The V_Al (q = 0) defect (4-fold site) in GaAlS₃ (P1, No. 1) (vs. pure elements, 30 atoms/cell) was studied in DFT (PBEsol) (remark: doubtful: it relaxed to a cell whose proportions differ from the given one's by over 8%), where its ΔEf equals 4.81 eV. The V_Mn (q = 0) defect in Hf₂CrMn₃ (R3̄m, No. 166) (vs. pure elements, 24 atoms/cell) was studied in DFT (PBEsol), where its ΔEf equals 3.05 eV. Within r2SCAN meta-GGA, the Mo_Hf defect in HfRhNiZn (I4̄m2, No. 119) (1 out of 8) is found to have a density of states within about 0.4 eV of the Fermi energy of 0.411 states/eV per atom. Within DFT (PBEsol), the Fe_In (q = 0) defect in Ti₆FeIn₂ (P6̄2m, No. 189) (27-atom simulation cell) is found to have a density of states within about 0.4 eV of the Fermi energy of 1.267 states/eV per atom. SrV2O6 (C2/m) was studied in r2SCAN meta-GGA, where its computed min. direct gap equals 2.960 eV. Within GAM, a neutral In-on-Al antisite (site 2 of 2) in ScInAl2N4 (Pmm2) (32-atom cell) is found to have a computed maximum gap around the Fermi energy of 1.763 eV and a computed energy gap between occupied and unoccupied states of 1.763 eV. A (110)-oriented film of Sr₄Mg₃Ag (around 11 Å in thickness, indices relative to the ordered structure's axes, outermost Sr exchanged for Eu) was studied in r2SCAN meta-GGA, where its density of states within about 0.2 eV of the Fermi energy equals 0.885 states/eV per atom, its electron spin polarization in an energy window around EF equals 2.96 % and its largest atomic spin magnetic moment equals 7.191 μ_B. Li substituting for Cu in H2CuSe2O6 (P21/c) (1 in 4) was studied in r2SCAN meta-GGA (remark: not the ground state), where its lattice constant a equals 5.797 Å, its b equals 7.306 Å, its lattice parameter c equals 8.485 Å, its mean distance between the dopant and its 4 nearest neighbours equals 2.033 Å and its change in cell volume per atom equals -1.745 %. Within PET-OMAD-S (machine-learned potential), the Zr_Sc defect in ScNbAs (P4/nmm, No. 129) (1 out of 8) is found to have a ΔE_sub of 0.03 eV. Within DFT (PBEsol), the Re_Hf defect in Hf₂Ge (I4/mcm, No. 140) (1 out of 16) is found to have a ΔE_sub of 1.40 eV. Within TASK, the V_Si (q = 0) defect (site 2 of 3) in Sn₂Si₅CGe₆ (P1, No. 1) (42-atom simulation cell) is found to have a computed maximum gap around the Fermi energy of 0.488 eV and a computed energy gap between occupied and unoccupied states of 0.000 eV. MnCoPd₂Ni₈ (P1̄, No. 2) was studied in HSEsol, where its net magnetization equals 1.11 μB/atom.